{"formula": "an O vacancy with added H and F near the interface of amorphous SiO2 on amorphous InGaZnO4 (model 2)", "case": "6.6 Å into the amorphous InGaZnO4 from interface 1", "xc": "HSE", "remark": "one site in one model; one charge is only metastable; the glass itself may hold the carrier; this method missed its lab check", "transition level above valence band of amorphous InGaZnO4 (+2/0) [eV]": 2.92}
{"formula": "nitrogen on the oxygen site with added fluorine near the interface of a-Al2O3 on a-InGaZnO4", "case": "6.5 Å deep in a-InGaZnO4, measured from interface 1", "xc": "HISS", "remark": "one site in one model; a metastable level in HSE06; the glass itself may hold the carrier; includes a wider rearrangement of the stack; an unsure charge correction; its depth differs with its charge; the same calculation in HSE06 missed its lab check", "transition level above valence band of amorphous InGaZnO4 (+4/+3) [eV]": 2.93}